Simulation summary

monoclinic Ag3 Na9 O16 Sb4 (space group P2, #3) by DFT-PBEsol (remark: doubtful: the cell and its end members may not have kept one structure) → Ag3SbO4–Na3SbO4 mixing energy (P4122 endmembers as reference) 1.631 meV per atom